1. Cd2Hg3Te5 (R3m): PBEsol E_f -0.2 eV atom⁻¹